{"formula": "CoIrO₆Sb₂", "sg": "P4mm, #99", "xc": "r2SCAN meta-GGA", "density of electronic states g(E) within roughly 0.2 eV on either side of the Fermi level [states/eV per atom]": 0.543, "spin polarization ratio near the Fermi energy [%]": -68.92, "largest single-site spin moment (m_max) [μ_B]": 2.702}
{"formula": "fcc Al", "case": "biaxially strained by -1% in the (001) plane", "xc": "WC", "density of electronic states g(E) within roughly 0.2 eV on either side of the Fermi level [states/eV per atom]": 0.380, "mean Fermi velocity ⟨vF⟩ [10⁵ m/s]": 14.88}
{"formula": "HfMo₂Si₄Zr", "sg": "Pmm2, #25", "xc": "GGA-PBE", "density of electronic states g(E) within roughly 0.2 eV on either side of the Fermi level [states/eV per atom]": 0.593}
{"formula": "CV₂", "sg": "P3̄m1, #164", "case": "in the unit cell of Nb₂C", "xc": "GGA-PBE", "density of electronic states g(E) within roughly 0.2 eV on either side of the Fermi level [states/eV per atom]": 0.864, "mean Fermi velocity ⟨vF⟩ [10⁵ m/s]": 1.822}
{"formula": "Al₂CoCu", "sg": "P4/mmm, #123", "xc": "DFT-LDA", "density of electronic states g(E) within roughly 0.2 eV on either side of the Fermi level [states/eV per atom]": 0.540, "mean Fermi velocity ⟨vF⟩ [10⁵ m/s]": 4.332, "largest single-site spin moment (m_max) [μ_B]": 0.000}
{"formula": "AuCu₃Sn₄", "sg": "P2/m, #10", "case": "biaxially strained by +1% in the (001) plane", "xc": "PW91", "density of electronic states g(E) within roughly 0.2 eV on either side of the Fermi level [states/eV per atom]": 0.328}
{"formula": "HfSi₄TiW₂", "sg": "Pmm2, #25", "case": "under an applied pressure of 10 GPa", "xc": "GGA-PBEsol", "density of electronic states g(E) within roughly 0.2 eV on either side of the Fermi level [states/eV per atom]": 0.388}
{"formula": "ZrMoN2", "sg": "P-6m2", "xc": "revPBE", "density of electronic states g(E) within roughly 0.2 eV on either side of the Fermi level [states/eV per atom]": 0.430, "mean Fermi velocity ⟨vF⟩ [10⁵ m/s]": 4.445}
{"formula": "VMnB", "sg": "Fmmm", "case": "on the lattice of NbMnB", "xc": "GGA-PBEsol", "density of electronic states g(E) within roughly 0.2 eV on either side of the Fermi level [states/eV per atom]": 0.934, "spin polarization ratio near the Fermi energy [%]": 28.22, "largest single-site spin moment (m_max) [μ_B]": 1.011}
{"formula": "HfVPtSe6", "sg": "P3m1", "case": "+2% biaxial strain in the (11-20) plane, other dimensions held", "xc": "PBE+D3(BJ)", "density of electronic states g(E) within roughly 0.2 eV on either side of the Fermi level [states/eV per atom]": 0.328, "spin polarization ratio near the Fermi energy [%]": 67.86, "largest single-site spin moment (m_max) [μ_B]": 1.382, "energy relative to the unstrained structure [meV/atom]": 4.641, "average in-plane normal stress (+ tensile, − compressive) [GPa]": 1.859}
{"formula": "BGaSb₄Y₂", "sg": "Pm, #6", "xc": "optB88-vdW", "density of electronic states g(E) within roughly 0.2 eV on either side of the Fermi level [states/eV per atom]": 0.293}
{"formula": "HfWO5", "sg": "Pm", "case": "+4.5% biaxial strain in the (100) plane", "xc": "WC", "remark": "doubtful", "density of electronic states g(E) within roughly 0.2 eV on either side of the Fermi level [states/eV per atom]": 0.109}